Calculated properties

| Formula | Space group | System | Method | Remark | Result |
|---|---|---|---|---|---|
| 4H-silicon carbide | - | S incorporated on the C sublattice complexed with interstitial N, on the hexagonal site of C, net spin 1 μB at charge 0 and 0 μB at charge -1, in a metastable form at charge 0 | DD-r2SCAN | one charge is never the lowest (negative U); such barriers missed their lab check, and real ones can be far lower | classical electron capture barrier at charge 0 from the configuration coordinate diagram 0.46 eV; Eb (Marcus), electron capture, q = 0 0.60 eV; non-radiative hole-capture barrier by Marcus theory, starting from charge state -1 0.41 eV |
| one NH₃ molecule on free-standing monolayer 1H-MoS₂ with a vacancy of one Mo and all its six S neighbours | - | - | RPBE-D3(0) on r2SCAN+rVV10 geometries | r2SCAN+rVV10 missed its lab check on the few such cases measured; the empty opening is metastable; one such state, which may not be the lowest | energy with respect to the free gas in the chemisorbed configuration -1.14 eV |
| amorphous InGaZnO_x (In/Ga/Zn molar ratio 4/1/1) | - | In atom (bonded to 5 O; 2.63 Å from the defect) at an O vacancy (charge +2; the missing O was bonded to 3 In and 1 Ga; nearest metals Ga at 2.3 Å, In at 2.6 Å, In at 2.6 Å, In at 2.6 Å and Zn at 2.7 Å) | HSE06 on r2SCAN geometries | such values missed their lab check, which had only other elements; a learned potential made the glass | nuclear quadrupole interaction constant C_Q(¹¹⁵In) 280 MHz |
| HfZrO4 | Pc | Si on Hf's site next to a vacancy of O, polar orthorhombic phase, Hf and Zr in alternate (001) planes, charge +1, spin 1/2, on the O site with 2 Hf and 2 Zr at a mean 2.19 Å, about C1 symmetry, nucleus: Zr with 6 O at 2.04 to 2.26 Å, 3.49 Å from the atom with the most spin | r2SCAN on HSE06 geometries | hardly checked against measurements for such a metal; this charge is never the stable one; the orbital term is left out, and may be large; the isotropic part lacks core polarization; in a test radical the isotropic part was over 25% off the all-electron value | anisotropic component (A∥ − A_iso)/2 of the ⁹¹Zr hyperfine tensor -12.8 MHz |
| the aqueous equilibrium [Ga(H2O)6]³⁺ + C6H6NO6³⁻ ⇌ [Ga(C6H6NO6)(H2O)2] + 4 H2O | - | ligand, in any protonation state: nitrilotriacetate | ωB97M-V/C-PCM//B3LYP-D4 with no outer waters | the same calculation in ωB97M-V/SMD missed its lab check | decadic logarithm of the complexation constant at 25 °C 69.1 |
| amorphous In-Ga-Zn oxide (In:Ga:Zn = 2:3:1) | - | O atom (bonded to 1 In, 1 Ga and 1 Zn; 3.45 Å from the defect) at an O vacancy (charge +2; the missing O was bonded to 2 Ga and 1 Zn; nearest metals Zn at 2.2 Å, In at 2.5 Å, Ga at 2.7 Å, Ga at 3.0 Å and Zn at 3.2 Å) | LAK on r2SCAN geometries | such values missed their lab check; a learned potential made the glass | nuclear quadrupole coupling constant C_Q of ¹⁷O -2.32 MHz |
| gaseous SnOI | - | name: iodooxotin | G0W0@ωB97X-D3(BJ)//ωB97X-D3(BJ) | not checked against measurements | EB of occupied level 1 (numbered from the HOMO, degenerate levels grouped) 9.6 eV; EB of occupied level 2 (numbered from the HOMO, degenerate levels grouped) 9.7 eV; EB of occupied level 3 (numbered from the HOMO, degenerate levels grouped) 10.0 eV; EB of occupied level 4 (numbered from the HOMO, degenerate levels grouped) 10.1 eV; EB of occupied level 5 (numbered from the HOMO, degenerate levels grouped) 10.3 eV; EB of occupied level 6 (numbered from the HOMO, degenerate levels grouped) 11.3 eV |
| surface reaction Pt(C₂H₅)F₅* + H* ⟶ PtF₅* + C₂H₆* on the Pt(111) slab | - | - | r2SCAN+rVV10//rev-vdW-DF2 | this method puts whole depositions too far uphill | ΔE_rxn (species adsorbed separately) 0.45 eV |
| interstitial Si near the interface of SiO2 on Si3N4 | - | 2.4 Å into the amorphous Si3N4 from interface 1, bonded to 2 N + 1 O + 1 Si at charge +2, bonded to 2 N + 1 Si at charge -2 | HSE06 | one site in one model; the defect moves or rebonds away from this site; its depth differs with its charge | net spin magnetic moment in charge state -2 0.00 Bohr magnetons; d_min of the Si atom (bond to N, q = -2) 1.823 angstrom; IAO partial charge on Si (charge state -2) 0.34 e |
| SiH₃CH₃* dissociation into SiH₂CH₃* and H* on Si-terminated TaSi₂(10-12) with 6.5 preadsorbed I atoms per nm² | - | 1.53 nm² cell | RPBE//rev-vdW-DF2 | the surface itself rearranges; an adsorbed state may be short-lived; the barrier may be far too high, as the path may not begin at the reactant's lowest pose; the layer rearranges into a higher form than its reference, and a lower one may exist; the search may have missed a lower arrangement of the layer; the barrier may be far too high, as the top wasn't joined to the reactant; getting through the layer probably has a higher barrier; no saddle, as the path falls straight to the products; the reactant is unbound in this method, so this means little | ΔE_max of the proposed path vs. adsorbed reactant 2.08 eV |
| In3AlAs4 | P-43m | Nb on In's site, an ordered alloy | DD-RSH-CAM | - | zero-phonon line for electron capture in charge state +1 0.63 eV; reorganisation energy λ for electron capture by a centre of charge +1 0.12 eV; average phonon energy ⟨ħω⟩ for electron trapping at a defect of charge +1 27 meV; lower bound on the HR factor for electron capture at charge +1 4.6; classical energy barrier to non-radiative electron capture by the defect in charge state +1 0.51 eV; emission peak energy for radiative electron capture in charge state +1 0.50 eV |
| a-In-Ga-O (cation ratio In:Ga = 1:1) | - | In atom (neighbours O at 2.06, 2.08, 2.08, 2.17 and 2.18 Å; nearest metal In at 3.27 Å; 2.61 Å from the defect) at interstitial H (charge +1; as a hydroxyl; nearest metals In at 2.5 Å, In at 2.6 Å, In at 2.7 Å, Ga at 2.8 Å and Ga at 2.8 Å) | LAK on r2SCAN geometries | such values missed their lab check, which had only other elements; a learned potential made the glass; includes a lasting rearrangement of the glass | nuclear quadrupole interaction constant C_Q(¹¹⁵In) 178 MHz; asymmetry parameter of the nuclear quadrupole interaction 0.45 |
| SiH(CH₂CH₃)(CH₃)₂ + Zn(C₂H₅)₂ → SiH(CH₂CH₃)₂(CH₃) + Zn(C₂H₅)(CH₃) (gas-phase ligand exchange) | - | - | ωB97M-V//ωB97X-D3(BJ) | - | Eckart tunneling correction factor for the highest transition state at 100 °C 1; Eckart tunneling correction factor for the highest transition state at 200 °C 1; Eckart tunneling correction factor for the highest transition state at 300 °C 1; Eckart tunneling correction factor for the highest transition state at 400 °C 1 |
| Si–O bond-breaking reaction of SiF₃-OSn(OH)₃ (a molecular model of tin silicate) with HF and H₃O⁺ acting together in water | - | 3 further explicit waters, etchant at 1 mol/L, its parts already together, associative path | r2SCAN-D4/SMD//B3LYP-D4 | this method missed its lab check; includes the metal's uptake of water; the metal may hold too few waters; forms with a further bridge, which can be much lower, were left out | ΔG(separated reactants → adduct IM3) at 25 °C -71.7 kJ/mol; G_TS4 − ΣG(isolated reactants) at 25 °C (cleavage of the Si–O bond and transfer of H) -41.1 kJ/mol; product-complex free energy at 25 °C, referenced to the free reactants -55.1 kJ/mol |
| single Cs atom on freestanding 1H-WSe₂ monolayer with two adjacent Se column vacancies (four Se atoms missing) | - | - | HSE06+rVV10 on r2SCAN+rVV10 geometries | the same calculation in r2SCAN+rVV10 missed its lab check | binding energy at the most stable site, relative to the free atom (positive = bound) 3.07 eV; energy of the transition state for crossing the sheet, with the free atom as zero -0.19 eV; energy change from an adatom on the pristine sheet to the most stable site -1.66 eV; energy relative to an adatom on the pristine sheet at the transition state for passing through 1.23 eV |
| uncoated RuAl(110) substrate | - | ordered monolayer of the amine C12H27N (R-NH2 → RNH2*, R = dodecyl), 3.19 molecules per nm², 2 per cell | rev-vdW-DF2 | not checked against measurements; r2SCAN+rVV10's magnetism here may be an artefact | monolayer formation energy per molecule from the uncoated substrate and the vapor (negative values favorable) -2.05 eV; area-normalized reaction energy with respect to the uncoated substrate and the vapor (negative values favorable) -6.5 eV/nm²; work function of the bare surface 4.97 eV |
| a-In-Zn-O (cation ratio In:Zn = 5:1) | - | Zn atom (bonded to 5 O; 2.94 Å from the defect) at an O vacancy holding one H (charge +1; as H on metal; the missing O was bonded to 3 In; nearest metals In at 2.0 Å, In at 2.3 Å, In at 2.3 Å, Zn at 3.0 Å and In at 3.4 Å) | r²SCAN | not checked against measurements; a learned potential made the glass; without the cell's charged background, about 0.2 eV higher per unit of positive charge; with the core hole its sign may differ | initial-state chemical shift of the Zn 1s binding energy from its mean in the defect-free film 0.04 eV; ΔEB(Zn 1s, initial state) with respect to the same site in the defect-free cell 0.08 eV |
| a-Ga-Zn-O (cation ratio Ga:Zn = 1:5) | - | O atom (neighbours Zn at 1.92 Å (which has 4 O), Zn at 1.97 Å (4 O), Ga at 1.99 Å (5 O), Zn at 2.08 Å (4 O)), defect-free, quenched sample 1, 1 eV broadening, energy scale calibrated to ZnO's measured peak | r2SCAN with half a core hole | not checked against measurements; a learned potential made the glass | oxygen K-edge photoabsorption cross section at peak 1 of 5 0.93 Mb; O K-edge XANES peak height (absolute cross section, 2nd of 5 peaks) 1.04 Mb; σ_abs at the 3rd of 5 O K-edge peaks 0.90 Mb; O K-edge NEXAFS peak height (absolute cross section, 4th of 5 peaks) 0.90 Mb; O K-edge NEXAFS peak height (absolute cross section, 5th of 5 peaks) 0.46 Mb |
| inward diffusion of O at the Ni/Si-terminated NiSi(010) surface | - | axes b < a < c, 1.7 O atoms/nm², from its most stable site on the surface to that up to 2.15 Å deep | r2SCAN+rVV10 + harmonic transition-state theory on rescaled rev-vdW-DF2 geometries and vibrations | not checked against measurements; a whole plane shifted sideways, so it may depend on the slab's size; a lower route may have been missed; rough, as the saddle is mainly a motion of other atoms | common logarithm of the first-order rate constant (s⁻¹) at 200 °C -26.3; common logarithm of the first-order rate constant (s⁻¹) at 300 °C -19.5; common logarithm of the first-order rate constant (s⁻¹) at 400 °C -14.7 |
| fluorinated monoclinic HfO2(001), with 7.6 bridging F per nm² | - | F atom (in ClF2; bonded to Cl; F-Cl 1.65 Å) of reacted ClF3 (split into ClF2 (on O) and F (on Hf)), coverage 0.95 per nm² | r2SCAN+rVV10 | one of several forms of this termination; the surface is metastable, as it has a lower form; other products may be lower | height h above the top non-H atom of the adsorbate-free slab 1.5 angstrom |
| SiBr₄ + SiH₂Cl₂ → SiHBr₃ + SiHBrCl₂ (gas-phase ligand exchange) | - | - | r2SCAN-D4//ωB97X-D3(BJ) | not checked against measurements | reaction enthalpy ΔHr (298 K) -9.1 kJ/mol |
| polar tetragonal (P4mm) BaTiO₃(001) slab between the (001) faces of two short-circuited platinum electrodes | - | 17 cation planes thick, ending in TiO2, fcc Pt strained to fit the film, abrupt single-domain model, with Hf in place of all the outermost cations at its top interface, polarized toward the top interface, planes counted from the interface that the polarization points away from | r2SCAN+rVV10 | not checked against measurements | out-of-plane component of the cation–anion relative polar displacement for cation layer 1 0.06 angstrom; out-of-plane component of the cation–anion relative polar displacement for cation layer 2 0.14 angstrom; out-of-plane component of the cation–anion relative polar displacement for cation layer 3 0.15 angstrom; out-of-plane component of the cation–anion relative polar displacement for cation layer 4 0.13 angstrom; out-of-plane component of the cation–anion relative polar displacement for cation layer 5 0.15 angstrom; out-of-plane component of the cation–anion relative polar displacement for cation layer 6 0.13 angstrom |
| amorphous InGaZnO_x (In/Ga/Zn molar ratio 10/1/1) | - | O atom (bonded to 3 In; to 4 In without the defect; 2.44 Å from the defect) at an O vacancy (charge +2; the missing O was bonded to 3 In; nearest metals In at 1.8 Å, In at 2.4 Å, In at 2.5 Å, In at 3.2 Å and In at 3.3 Å) | LAK on r2SCAN geometries | such values missed their lab check; a learned potential made the glass | nuclear quadrupole coupling constant C_Q of ¹⁷O 4.37 MHz |
| the aqueous cleavage of the Ga-O bond of Ga(OH)2(H2O)-OGa(OH)2(H2O) (a cluster model of Ga2O3) by HF2⁻ | - | 3 further explicit waters, etchant at 1 mol/L, a path on which the metal first binds the new group | ωB97M-V/C-PCM//B3LYP-D4 | this method missed its lab check; the change with temperature is unreliable; the metal has fewer neighbors than in many solids, so may react far more easily than its film; the metal may hold too few waters; ωB97M-V's barriers on metals are below measured ones; forms with a further bridge, which can be much lower, were left out | log₁₀(k_TST/s⁻¹) per bond (80 °C, [etchant] = 1 M) 9.9 |
| MoP | P-6m2 | dissolved Ge, rich limits set by the pure elements or spontaneous vacancies, ignoring other compounds | PBEsol on r2SCAN geometries | not checked against measurements | activation energy for interstitial diffusion at equilibrium under Mo-rich conditions, referenced to the most stable site 7.39 eV; activation energy for interstitial diffusion at equilibrium under P-rich conditions, referenced to the most stable site 5.87 eV |
| the reaction CH3C* → CH2C* + H* on Al/Cu-terminated θ-CuAl2(101) | - | - | optB88-vdW//rev-vdW-DF2 | not checked against measurements; the surface itself rearranges | ΔE_rxn (species adsorbed separately) 0.12 eV |
| TiN(100) with each replaced N exchanged for 3 F, 1.4 per nm², starting from the bare surface | - | recoil ejection of F from the surface, kick along the outward normal to the F atom, which has 5 F-Ti bonds to the surface and lies 2.01 Å below the highest atom, 0.71 nm² cell at 0 K, one trajectory after a recoil of 9.946 eV | r2SCAN molecular dynamics | - | restoring force on F at 5.41 fs 1.73 eV/Å; restoring force on F at 11.08 fs 3.77 eV/Å; restoring force on F at 16.33 fs 4.17 eV/Å; restoring force on F at 23.67 fs 2.13 eV/Å; restoring force on F at 32.08 fs 1.57 eV/Å; restoring force on F at 39.88 fs 1.38 eV/Å |
| bilayer of BiTeCl (Te-Bi-Cl from the bottom) on BiTeCl (Cl-Bi-Te from the bottom) sliding from AcB CbA to AcB AcB stacking | - | sites lettered from the bottom, anions in capitals | rev-vdW-DF2 | not checked against measurements; sensitive to the choice of valence shells | interlayer binding energy (in AcB AcB stacking) 17.02 meV/Å²; sliding barrier (out of AcB AcB stacking) 32.99 meV per unit cell; sliding barrier per area (out of AcB AcB stacking) 2.109 meV/Å²; sliding barrier (out of AcB CbA stacking) 15.07 meV per unit cell; peak interlayer shear stress (out of AcB AcB stacking) 418 MPa |
| trivalent Si center back-bonded to two Si atoms and one O atom near the Si(001)/Al₂O₃ interface | - | 0.6 Å into the Si from interface 2, the lower (001) face of Si against Al2O3, total charge 0, reaction: Si-H + H2O → Si-OH + H2 | r²SCAN | one path at one site in one model; not checked against measurements | forward activation energy 1.33 eV; activation energy for the reverse reaction, Ea,r 1.45 eV; EFS − EIS -0.11 eV |
| AlTiN₂ | I4₁/amd, No. 141 | interstitial Fe, an ordered alloy | optB86b-vdW on r2SCAN geometries | not checked against measurements | heat of solution of Fe from bulk iron 6.54 eV |
| P occupying Mo sites at the coincidence-lattice interface of tetragonal MoSi₂(110) against N-terminated TiN(111) | - | one solute atom per 0.71 nm², matched at 4:9 surface cells, rotated by 0.1°, TiN strained by 0.9% and 0.6% | r²SCAN | not checked against measurements; an idealized interface, with no sites tried inside the TiN; the solute relaxes over 1 Å off that site | impurity segregation energy at the most favourable site with respect to a substitutional lattice site in bulk MoSi₂ (negative = exothermic) -5.41 eV |
| COOH adsorbed on Ru(0001) precovered with 1.3 dmpd per nm² | - | 1.59 nm² cell, dmpd: 2,4-dimethylpentadienyl | rev-vdW-DF2 | - | d_min(O–Ru), adsorbate O to surface Ru 2.17 angstrom; d_min(C–Ru), adsorbate C to surface Ru 2.03 angstrom; maximum O-C bond length within the adsorbate 1.35 angstrom; r(O–H) within the adsorbate 0.98 angstrom |